First-principles data

* BaBiO3 in R-3: r2SCAN meta-GGA density 7.24 g/cm³, energy above competing phases 120 meV/atom, cohesive energy 4.44 eV/atom [experimental value: BaBiO3 (orthorhombic): density = 7.88 g/cm³]
* NaNbO3 in P2/c: r2SCAN meta-GGA density 3.99 g/cm³, cohesive energy 5.89 eV/atom [experimental value: NaNbO3 (lueshite, Pbcm): density = 4.575 g/cm³ (X-ray density)]